| crystal | theory | remark | electronic energy change of the reaction, ΔE [eV] | free energy change of the reaction at 200 °C, 1 bar of each gas [eV] | free energy change of the reaction at 300 °C, 1 bar of each gas [eV] | free energy change of the reaction at 400 °C, 1 bar of each gas [eV] |
|---|---|---|---|---|---|---|
| reaction 3 Al(CH3CH(CH2)CH3)3(g) + Ti(C6H6)2(g) → Al3Ti(s) + 2 C6H6(g) + 9 CH3C(CH2)CH3(g) + 9/2 H2(g) | RPBE//rev-vdW-DF2 | this method missed its lab check, putting depositions too far uphill | 2.12 | -7.09 | -8.75 | -10.40 |